First-principles data

compound & space group & case & method & remark & result \\
\hline
TaSnO$_{3}$ (100) & C2, #5 & 5.2 Å film & DFT-r2SCAN & - & surface energy 0.69 J/m² \\
zinc-blende gallium phosphide & F$\bar{4}$3m, #216 & substitutional Se impurity at the Ga site ($\mathrm{Se_{Ga}}$), 1 in 16 & DFT-r2SCAN & - & lattice constant a 5.484 Å; mean distance from the doped site to its 4 nearest neighbours 2.603 Å; change in volume per atom 1.835 % \\
RhIr$_{4}$Y$_{2}$B$_{4}$ & Fmmm, #69 & neutral missing Ir atom ($\mathrm{v_{Ir}}$) (site 2 of 2), 33-atom cell, from the pure elements & r2SCAN+SOC & doubtful: it includes the strain energy of another functional's geometry & formation energy 2.80 eV \\
TaNbNi2Al4 & Cm & - & rev-vdW-DF2 & - & density of states within about 0.2 eV of the Fermi level 0.750 states/eV per atom \\